First-principles data

trigonal Ca$_3$Hf$_2$PbO$_9$ (P$\bar{3}$m1); HSE06; energy of formation: -2.78 eV per atom
tetragonal HfTaIr$_4$Zn$_2$ (P4/mmm); MS-B86bl; energy of formation: -0.62 eV per atom
tetragonal Hf$_2$N$_2$S (I4/mmm); HSE06; energy of formation: -1.70 eV per atom
cubic BaSrZn (F$\bar{4}$3m); r2SCAN; energy of formation: -0.01 eV per atom